Q: What does r2SCAN give for the KHo₂CuSe₄ (011) surface (Cmcm, No. 63)?
A: The E_surf is 0.55 J m-2.

Task: estimate the r2SCAN+rVV10 result for the TlCuTe (101) surface (P2₁/m, No. 11).
Answer: E_surf 0.28 J m-2

Q: What does r2SCAN give for the Mg₅Ag₃ (211) surface (I4/mcm, No. 140)?
A: The E_surf is 0.94 J m-2.

Q: What does r2SCAN give for the BaSc₂S₄ (111) surface (Pnma, No. 62)?
A: The E_surf is 0.74 J m-2.

Q: What does r2SCAN+rVV10 give for the BiSnO₂Cl (110) surface (Cmcm, No. 63)?
A: The E_surf is 0.50 J m-2.

Q: What does r2SCAN+rVV10 give for the KSrNb₂O₆ (110) surface (P4/mmm, No. 123)?
A: The E_surf is 1.29 J m-2.

Task: estimate the r2SCAN result for the Ca₇AlRu₁₆O₄₈ (001) surface (Cm, No. 8).
Answer: E_surf 0.84 J m-2

Task: estimate the r2SCAN result for the (100) surface of Sr2InRuO6 (C2/m).
Answer: E_surf 1.26 J m-2

Q: What does r2SCAN give for the Ga₂V₃O₈ (101̄1) surface (P6₃mc, No. 186) (remark: may be polar)?
A: The E_surf is 1.38 J m-2.

Q: What does r2SCAN give for the (051) surface of Cu11Sb3 (Amm2)?
A: The E_surf is 0.79 J m-2.

Task: estimate the r2SCAN+rVV10 result for the CaCdSe₂ (001) surface (P4̄m2, No. 115).
Answer: E_surf 0.56 J m-2

Task: estimate the r2SCAN result for the full-Heusler Pd₂HfGa (111) surface.
Answer: E_surf 1.62 J m-2

Task: estimate the r2SCAN+rVV10 result for the (111) surface of CdTiO3 (Pna21).
Answer: E_surf 1.50 J m-2

Task: estimate the r2SCAN result for the Ta₆C₃N (21̄1̄6) surface (R3, No. 146).
Answer: E_surf 2.96 J m-2

Task: estimate the r2SCAN result for the (11-23) surface of Cd5Se4S (R3m).
Answer: E_surf 0.47 J m-2

Q: What does r2SCAN give for the (100) surface of RaZrO3 (Pm-3m)?
A: The E_surf is 1.13 J m-2.

Task: estimate the r2SCAN result for the Cu₁₆Cd₇GeSi₈Se₂₄S₈ (112̄) surface (Cm, No. 8).
Answer: E_surf 0.42 J m-2

Q: What does r2SCAN give for the (111) surface of ScNi2Ga (Fm-3m) (no spin)?
A: The E_surf is 1.73 J m-2.

Task: estimate the r2SCAN+rVV10 result for the Hf₃O (101̄0) surface (R3̄c, No. 167).
Answer: E_surf 2.39 J m-2

Task: estimate the r2SCAN+rVV10 result for the (11-20) surface of ferroelectric LiNbO3 (R3c).
Answer: E_surf 1.40 J m-2

Task: estimate the r2SCAN+rVV10 result for the TlCuHfS₃ (010) surface (Cmcm, No. 63).
Answer: E_surf 0.34 J m-2

Q: What does PBEsol give for the ScHf (101̄3) surface (P6̄m2, No. 187)?
A: The E_surf is 1.73 J m-2.

Q: What does r2SCAN+rVV10 give for the Nd₂NI₃ (403̄) surface (C2/m, No. 12)?
A: The E_surf is 0.16 J m-2.

Task: estimate the r2SCAN result for the potassium orthostannate (312̄) surface (P1̄, No. 2).
Answer: E_surf 0.43 J m-2